Simulation summary

densified vitreous SiO2, one NH3 molecule, guest stationary in the most stable position of one cell, its centre 2.89 Å from the nearest atom of the empty glass, nearest guest–host pair H–O at 2.24 Å by r2SCAN+rVV10 (remark: the glass is a bond-switching model) → overall charge on the molecule by Bader partitioning 0.01 e, max. bond length (molecule) 1.021 Å, maximum displacement magnitude among the glass matrix atoms 0.15 Å, glass deformation energy E_def 0.06 eV
Mo [Im-3m], free-standing 2.11 nm diameter [111] nanowire, 61 atoms per repeat, 300 K, current along the wire by PBEsol on rescaled r2SCAN geometries (remark: not checked against measurements; the k-mesh may miscount a channel) → ballistic conductance 55.6 G₀, G_ballistic/A 1.25 ×10¹⁵ S/m², per-area ballistic conductance ratio (G/A)/(G/A)_bulk 0.967, σ/σ_bulk in the constant relaxation time approximation with τ = τ_bulk 0.682
wurtzite Al0.75Sc0.25N alloyed with B at 8.33% of the cation sites, (0001) epitaxial film, 0% biaxial strain, alloy modeled by one Al32Sc12B4N48 SQS by HSE06 on r2SCAN+rVV10 geometries (remark: this method missed its lab check) → theoretical VBM–CBM gap (counting any defect levels) 3.38 eV
amorphous Al2O3 with 7.2 OH per nm², carrying the product of O-H* + RuO4 → O-RuO3(OH)*, reaction RuO3(OH)* + H2 → (RuO3(OH)·H2)* (with its H-H bond parted), 1.11 nm² surface unit cell, gas-phase pressure of 10 Pa by transition-state theory on r2SCAN+rVV10 (remark: not checked against measurements; one patch of a glass that a learned potential made; the slab has a lower form) → Arrhenius activation energy for reaction from the adsorbed state (250 °C) 0.13 eV, log10(A / s⁻¹) for the reaction from the adsorbed state at 250 °C 11.1, log10 of the rate constant from the adsorbed state in s⁻¹ at 250 °C 9.8, log10 of the reverse rate constant in s⁻¹ at 250 °C -19.7, log10 of the reaction probability at 250 °C -3.0
bare W(110), MoOCl4 adsorbed on a full inhibitor layer of butanal (bound by butanal → C4H7O* + ½ H2; 4.0 per nm²), less one molecule per cell,, 1.48 nm² cell by transition-state theory on r2SCAN+rVV10 (remark: not checked against measurements; with estimated vibrations) → Arrhenius activation energy for molecular desorption (400 °C) 3.83 eV, log10(A_des / s⁻¹) for molecular desorption at 400 °C 18.0, common logarithm of k_des in s⁻¹ for the molecularly adsorbed species leaving intact at 250 °C -19.0, common logarithm of k_des in s⁻¹ for the molecularly adsorbed species leaving intact at 400 °C -10.7, common logarithm of k_des in s⁻¹ for the molecularly adsorbed species leaving intact at 550 °C -5.5
surface reaction Al(CH3)2F_ads → Al(CH3)F_ads + CH3_ads over Rh(111) by rev-vdW-DF2 (remark: this method puts whole depositions too far uphill) → reaction energy at infinite separation of the adsorbed species -0.21 eV
reaction HBr + Ta(O)(OH)2(OTa(O)(OH)2) → Ta(O)Br(OH)2 + Ta(O)(OH)3 in aqueous solution, non-ionized species at 1 mol·L⁻¹ in pure water, solvent not modeled explicitly by ωB97M-V/C-PCM//B3LYP-D4 (remark: checked against only a few measurements) → ΔG of reaction (25 °C) -8.7 kJ mol⁻¹
amorphous InGaZnO4 of low density (4.75 g/cm³), O atom (bonded to 2 Ga and 1 Zn; 3.98 Å from the defect) at an O vacancy (charge 0; the missing O was bonded to 2 In, 1 Ga and 1 Zn; nearest metals Ga at 2.0 Å, Zn at 2.5 Å, In at 2.6 Å, In at 2.9 Å and Zn at 3.3 Å) by LAK on r2SCAN geometries (remark: such values missed their lab check; a learned potential made the glass) → electric quadrupole coupling constant C_Q of the O-17 nucleus 4.88 MHz
bare Pd(111) following hydrogen adsorption, 1.3 × 10¹⁴ cm⁻² H added, lateral cell area of 0.79 nm² by r2SCAN+rVV10 (remark: its electronic state is in doubt; r2SCAN+rVV10's magnetism here may be an artefact) → number of back bonds broken in the simulation cell 0.0
an isolated pair of neutral C and N atoms, lowest electronic state found, head-on collision, by centre-of-mass energy by scalar-relativistic MP2 (remark: not checked against measurements) → r_min at 1000 eV 0.2045 Å, r_min at 3000 eV 0.1087 Å
amorphous HfO2 with 6.7 OH per nm², reaction O-H* + WF6 → O-WF5* + HF, 1.19 nm² cell, gas at 10 Pa by transition-state theory on r2SCAN+rVV10 (remark: this method missed its lab check on sticking probabilities; a higher saddle may lie on the way; a lower path may exist; includes a rearrangement of the surface; one patch of a glass that a learned potential made) → Arrhenius activation energy for reaction from the adsorbed state (250 °C) 1.11 eV, log10(A / s⁻¹) for the reaction from the adsorbed state at 250 °C 12.8, log10 of the rate constant from the adsorbed state in s⁻¹ at 250 °C 2.0
tetragonal (P4mm) PbTiO3(001) sandwiched between RuO2-terminated SrRuO3(001) electrodes under short-circuit conditions, 17 cation planes with PbO outermost, ε_biaxial = -2%, SrRuO3 (Pm-3m perovskite) strained to the film's in-plane cell, sharp-interface monodomain model by RPBE on r2SCAN+rVV10 geometries (remark: not checked against measurements; sensitive to spin; carriers spilled into the film in r2SCAN+rVV10, so barriers and fields reflect a pinned band edge, not the interface) → E⊥ in the film (normal to the film plane, negative if opposing P) -4.7 MV/cm
Si-Si bond cleavage in Si(SiH3)2F-SiH3 (a cluster model of silicon) by OH⁻ in aqueous solution, 3 additional explicit water molecules, 1 M etchant, associative mechanism by ωB97M-V/SMD//B3LYP-D4 (remark: this method missed its lab check) → free energy of the pre-reaction complex with respect to the isolated reactants at 25 °C 16.3 kJ mol⁻¹, G(first intermediate, adduct) − G(separated reactants) at 25 °C -14.5 kJ mol⁻¹, Gibbs energy of the 2nd intermediate with respect to the infinitely separated reactants at 25 °C (bond ruptured, new group attached to the centre) 3.8 kJ mol⁻¹, ΔG‡ for H transfer via TS3 measured from the separated reactants at 25 °C 5.7 kJ mol⁻¹, free energy of the product complex with respect to the isolated reactants at 25 °C -107.2 kJ mol⁻¹
Cl/β-Si3N4(10-10) (13.6 adatoms per nm² on the initially bare surface), reaction Cl(g) → Cl(surface), lateral cell area of 1.32 nm² by HSE06//r2SCAN+rVV10 (remark: not checked against measurements; a rebuilt layer, which a real surface needn't reach) → avg. reaction energy, zero to current coverage -2.06 eV
hydrogen-terminated silicon (111) with one Si-H bond per top-layer atom, etch step (*Si)3Si(OH) + HF(g) → (*Si)2SiF(OH) + *SiH (HF breaking the Si-Si back bond), periodic slab with a lateral area of 1.15 nm² by r2SCAN+rVV10 (remark: this method missed its lab check on barriers) → activation energy Ea with respect to the adsorbed reactant state 1.84 eV, energy of the transition state with respect to the infinitely separated reactants 1.40 eV, activation energy of the reverse reaction 1.96 eV
dissociation of adsorbed CH2CNH into CH2CN* and H* on Si-terminated NiSi2(111) by harmonic transition-state theory on optB88-vdW//rev-vdW-DF2 (remark: the same calculation in rev-vdW-DF2 missed its lab check on barriers) → 200 °C forward rate constant, log10(k/s⁻¹) -0.7, 300 °C forward rate constant, log10(k/s⁻¹) 1.8, 400 °C forward rate constant, log10(k/s⁻¹) 3.7, log10(k_rev/s⁻¹) at 300 °C, per site at unit coverages 2.4, log10 of the reactive uptake coefficient per gas-surface collision at T = 300 °C -0.3
Ce:ZrO2 (monoclinic P21/c, 12.5% cation substitution, adjacent cation planes ⊥ polar-phase a axis filled in sequence), Zr28Ce4O64 periodic cell, no epitaxial constraint, relaxed lattice by HSE06 on r2SCAN+rVV10 geometries (remark: not checked against measurements) → energy relative to the polar orthorhombic Pca2_1 phase -44.1 meV per formula unit
a Ge dangling bond (backed by three Ge) near the interface of GeO2 on Ge(001) (model 2), 0.0 Å into the Ge from interface 2, Fermi level at the VBM of Ge, against H2 molecules by HISS (remark: one site in one model; not checked against measurements) → E_form(q = +1) with respect to the H-passivated site 1.20 eV, E_form(q = 0) with respect to the H-passivated site 0.90 eV, E_form(q = -1) with respect to the H-passivated site 1.16 eV
solid Ti(C4H10Se)2Cl4 (C4H10Se has SMILES CC[Se]CC), molecular crystal, space group P21/c, 4 formula units per primitive cell by r2SCAN+rVV10//rev-vdW-DF2 (remark: the same calculation in rev-vdW-DF2 missed its lab check on differences between like compounds) → static energy of sublimation ΔE_sub, phonons and molecular vibrations excluded 135.1 kJ mol⁻¹, estimated sublimation enthalpy ΔH_sub at 298 K (static ΔE_sub − 2RT) 130.2 kJ mol⁻¹
layered-hexagonal Ga0.75Sc0.25N (constrained flat) with O at a 12.5% anion-site fraction and cation vacancies at a 4.17% cation-site fraction for charge balance, cell and ions relaxed to zero stress, single Ga34Sc12N42O6 SQS cell by r2SCAN+rVV10 (remark: not checked against measurements) → energy relative to the wurtzite phase 235.8 meV per formula unit
an N dangling bond (backed by two Si and one Ga) near the interface of Si3N4 on the polar faces of Al0.25Ga0.75N, 1.1 Å into the amorphous Si3N4 from interface 1, the metal face, (0001), of Al0.25Ga0.75N against Si3N4, total charge 0, reaction: N• + H2 → N-H + H by r2SCAN + harmonic transition-state theory (remark: one path at one site in one model; the released atom ends up bonded, not free; more than one step, with one saddle converged; only H's modes are counted; no tunnelling; not checked against measurements) → kH/kD for the forward reaction at 125 °C 1.3, kH/kD for the forward reaction at 400 °C 1.3, reverse-rate isotope ratio, H over D, at T = 125 °C 1.2, reverse-rate isotope ratio, H over D, at T = 400 °C 1.2
surface reaction RhCl(PF3)2(ads) + Al(ads) → Rh(PF3)2(ads) + AlCl(ads) on Al/Rh-terminated RhAl(110) by optB88-vdW//rev-vdW-DF2 (remark: the same calculation in rev-vdW-DF2 missed its lab check) → Ea relative to separately adsorbed reactants 0.15 eV
Si dangling bond (back-bonded to two Ge and one O) near the HfO2/SiO2/Si0.75Ge0.25(001) interface with Si0.75Ge0.25 strained to Si, 0.4 Å into the Si0.75Ge0.25 from interface 4, the lower (001) face of Si0.75Ge0.25 against SiO2, total charge 0, reaction: Si• + H2 → Si-H + H by DFT (r2SCAN) (remark: one path at one site in one model; the released atom ends up bonded, not free; the same calculation in HSE06 missed its lab check) → EIS − E(DB⁰) − E(H2, gas) -0.18 eV, ETS − E(DB⁰) − E(H2, gas) 0.81 eV, reaction energy ΔEr with non-interacting reactants and non-interacting products 1.01 eV
RhCl(PF3)2 + CH4 → RhH(CH3)Cl(PF3)2 (gas phase, oxidative addition) by PW6B95-D3(BJ)//ωB97X-D3(BJ) (remark: the same calculation in ωB97M-V missed its lab check on transition metals' reaction enthalpies) → ΔHr(T = 298 K) 52.4 kJ mol⁻¹